formula & system & functional & remark & net number of Ru atoms deposited per unit area per cycle at 100 °C [atoms/nm²] & net number of Ru atoms deposited per unit area per cycle at 200 °C [atoms/nm²] \\
\hline
thermal ALD of Ru on Ru(10-11) using Ru(Me-amd)2(CO)$_{2}$ and N$_{2}$H$_{4}$ & doses: 10 Pa for 2 s then 100 Pa for 10 s, with 5 s purges, Me-amd: N,N'-dimethylacetamidinate & a mean-field microkinetic model on r2SCAN+rVV10//rev-vdW-DF2 (worse than guessing on published processes) & this model missed its lab check; the precursor already loosens a ligand as it lands; the model has no sink for the precursor's carbon, so any that stays limits growth; no growth of Ru, with solid C favoured; that may be false, as this functional puts deposition too far uphill & 0.00 & 0.00 \\